Calculated properties

HSE06 run on monoclinic MgNiSi3 (No. 12), Fe(Ni) center, 1 in 10 finished: substitutional energy = 1.60 eV
N12-SX run on monoclinic RbLiZnO2 (No. 12) finished: calculated largest spacing between adjacent energy levels near the Fermi level = 3.874 eV, calculated HOMO-LUMO energy gap ΔEHL = 3.874 eV
r2SCAN run on trigonal Co2AuCuSn4 (10-10) surface (No. 164), 3.5 Å film finished: calculated energy band gap = 0.00 eV
r2SCAN run on hexagonal LaIr (No. 194), Ba(La) center, 1 in 16 finished: mean density of states in a window of roughly ±0.4 eV centred on EF = 0.419 states/eV per atom
r2SCAN run on Pt4NiCu11 (Fmmm), Mg substituting for Cu (site 5 of 5), 1 in 22 finished: mean density of states in a window of roughly ±0.4 eV centred on EF = 0.558 states/eV per atom
PET-OMat-S+D3(BJ) (machine-learned potential) run on trigonal Sr3SSe2 (No. 164) finished: second-order elastic constant C44 = 39.73 GPa, isotropic Poisson ratio (VRH) = 0.229, speed of sound (longitudinal, polycrystalline) = 4.471 km/s, transverse wave speed cT in a polycrystalline solid = 2.652 km/s, θD from elastic constants = 284.6 K
r2SCAN run on Y3AuZn2Al3 (P-62m) finished: mean atomic volume = 20.3 A^3/atom
PBEsol run on monoclinic PdAu2Sn6 (100) surface (No. 12), 15.1 Å film finished: vacuum work function = 4.41 eV
PBEsol run on hexagonal Ti2NSb (11-20) surface (No. 194), 8.0 Å film finished: surface energy per unit area = 1.61 J/m²
HSE06 run on Ni3Se4O10Cl2 (C2/m) (remark: not the ground state) finished: enthalpy of formation = -0.99 eV per atom
HSE06 run on orthorhombic ordered ZnS0.2Te0.8 (100) surface (No. 44), 4.2 Å film finished: conduction band minimum below the vacuum level = 2.72 eV
PET-OMat-S (machine-learned potential) run on orthorhombic HfTiBi (No. 62), Bi(Hf) (q = 0) center, 24-atom cell, from the pure elements finished: formation energy = 1.72 eV